Simulation summary

[SG4] Al3Se2S2 (C2/m, #12): near-Fermi-level density of states (DOS, window half-width ≈ 0.4 eV) = 0.194 states/eV per atom
[r2SCAN+SOC] Zr3AlC2 (P63/mmc, #194), on the lattice of Ti3AlC2: near-Fermi-level density of states (DOS, window half-width ≈ 0.4 eV) = 0.368 states/eV per atom
[HSEsol+SOC] Ba2SrCa7Cd2 (I4mm): near-Fermi-level density of states (DOS, window half-width ≈ 0.4 eV) = 0.846 states/eV per atom
[HSE06 hybrid DFT] Nb10MnRe (I4/mmm, #139): near-Fermi-level density of states (DOS, window half-width ≈ 0.4 eV) = 0.775 states/eV per atom
[HSE06 hybrid DFT] Zr3V3C5N (P4/mmm): near-Fermi-level density of states (DOS, window half-width ≈ 0.4 eV) = 0.250 states/eV per atom, maximum local spin moment = 1.138 μ_B
[DFT (PBEsol)] YNi4Sn (Cmmm, #65): near-Fermi-level density of states (DOS, window half-width ≈ 0.4 eV) = 0.801 states/eV per atom
[r2SCAN meta-GGA] TaRh3 (R-3m, #166): near-Fermi-level density of states (DOS, window half-width ≈ 0.4 eV) = 0.544 states/eV per atom
[HSE06 hybrid DFT] TiNiSi4 (C2/m, #12): near-Fermi-level density of states (DOS, window half-width ≈ 0.4 eV) = 0.269 states/eV per atom
[SCAN] Nb6IrRh (Pm-3, #200): near-Fermi-level density of states (DOS, window half-width ≈ 0.4 eV) = 0.707 states/eV per atom
[MS1] La2W4Si3GeC2 (I4mm, #107): near-Fermi-level density of states (DOS, window half-width ≈ 0.4 eV) = 0.420 states/eV per atom, E_mix (ref. LaW2Si2C and LaW2Ge2C, both P4/mmm) = -0.342 meV atom⁻¹
[r2SCAN meta-GGA] La2Co4Si3Ge (Amm2, #38): near-Fermi-level density of states (DOS, window half-width ≈ 0.4 eV) = 0.693 states/eV per atom, highest phonon frequency at q = 0 for the cell used in the calculation = 382.0 cm^-1, E_mix (ref. LaCo2Ge2 and LaCo2Si2, both I4/mmm) = -0.871 meV atom⁻¹
[SG4] CuTi2Sb3 (P-4m2, #115): near-Fermi-level density of states (DOS, window half-width ≈ 0.4 eV) = 0.731 states/eV per atom
[HSE06 hybrid DFT] Ni6Ga4AlIn (I4/mmm, #139): near-Fermi-level density of states (DOS, window half-width ≈ 0.4 eV) = 0.287 states/eV per atom
[OFR2] Ni2PtAg3Bi6 (R-3), +1% biaxial strain in the (0001) plane: near-Fermi-level density of states (DOS, window half-width ≈ 0.4 eV) = 0.415 states/eV per atom
[optB86b-vdW] Pb2GeSiS8 (C2/m): near-Fermi-level density of states (DOS, window half-width ≈ 0.4 eV) = 0.401 states/eV per atom
[r2SCAN meta-GGA] Pb2Ge7Si3 (P3m1, #156): near-Fermi-level density of states (DOS, window half-width ≈ 0.4 eV) = 0.142 states/eV per atom
[DFT-LDA] SnPb2Si (R3m, #160): near-Fermi-level density of states (DOS, window half-width ≈ 0.4 eV) = 0.182 states/eV per atom
[DFT (PBEsol)] Cu4SiGeTe6 (Cm, #8): near-Fermi-level density of states (DOS, window half-width ≈ 0.4 eV) = 0.223 states/eV per atom
[HSE03] ScIr3B2 (P6/mmm, #191): near-Fermi-level density of states (DOS, window half-width ≈ 0.4 eV) = 0.196 states/eV per atom
[DFT (PBEsol)] Ba2Sr2Mg4Si3Ge (I4mm): near-Fermi-level density of states (DOS, window half-width ≈ 0.4 eV) = 0.160 states/eV per atom, shear modulus (VRH average) = 28.33 GPa, Hill-averaged Young's modulus = 68.92 GPa, highest phonon frequency at q = 0 for the cell used in the calculation = 286.8 cm^-1, E_mix (ref. BaSrMg2Si2 and BaSrMg2Ge2, both P4mm) = -0.433 meV atom⁻¹, Poisson's ratio ν_H in the Hill approximation = 0.216
[DFT (PBEsol)] BaSr3Cu4Sb4 (C2/m): near-Fermi-level density of states (DOS, window half-width ≈ 0.4 eV) = 0.220 states/eV per atom
[BLYP] La3HfSc2Ga6 (Cmmm): near-Fermi-level density of states (DOS, window half-width ≈ 0.4 eV) = 0.710 states/eV per atom
[TASK] Zr2STe3 (Cm, #8): near-Fermi-level density of states (DOS, window half-width ≈ 0.4 eV) = 0.119 states/eV per atom
[WC] Nb2Ni2SiGe (Imma, #74): near-Fermi-level density of states (DOS, window half-width ≈ 0.4 eV) = 0.712 states/eV per atom